Calculated properties

| formula | space group | functional | total magnetic moment per atom [μ_B/atom] |
|---|---|---|---|
| Pt2FeNi | Imm2, #44 | HSEsol | 1.26 |
| Ni2Co3Pd2 | C2/m, #12 | HSE12s | 1.24 |